Simulation summary

Compound, Symmetry, Case, measured, Theory, Remark, Result
Ta2O5, Pmmn, "(010) surface, 6.5 Å film", Ta2O5 (phase not stated): electron affinity = 3.3 eV, HSE06@PBE, -, CBM depth below vacuum 3.03 eV
monoclinic Sn3GeSi2N8, C2, "In-for-Si substitution (InSi), sublattice concentration 1/4", -, PBE, doubtful, net spin magnetic moment per cell 0.003 μB; largest local spin magnetic moment μ_spin 0.000 μB